DFT results

- Ca2BiPtO6 (P21/c), (001) surface, ending in 2 O over BiPt: r2SCAN meta-GGA WF 5.2 eV
- Cu2AuGa (Pmmn), (010) surface, ending in AuGa over 2 Cu: r2SCAN meta-GGA WF 4.6 eV
- CaIr₃Si₇(112̄3) slab (R3̄c), terminated by Ca over Si: r2SCAN meta-GGA WF 3.7 eV
- CoNiSi4 (R-3m), (0001) surface, ending in Si over Ni: r2SCAN meta-GGA WF 4.8 eV